First-principles data

Within RPBE on r2SCAN geometries, a Si-for-Hf substitution (Si_Hf) in hexagonal B2Hf (space group P6/mmm) (remark: not checked against measurements; may not be converged with the cell's size) is found to have a solution energy of Si relative to bulk Si and bulk Hf of 5.91 eV.
an extra Ga atom in amorphous SiOₓ with x = 1.75 (charge +1, Fermi level at mid-gap, mean over cells' lowest sites) was studied in DD-PBE0 on r2SCAN geometries (remark: not checked against measurements; the glass is a bond-switching model), where its E_sol vs. isolated Ga atom equals -1.11 eV.